Calculated properties

[DFT (r2SCAN)] ScAuC2 in Amm2: volume per atom = 13.8 Å3/atom
[hybrid DFT (HSE06)] LuIn2Al in P4/mmm: volume per atom = 22.2 Å3/atom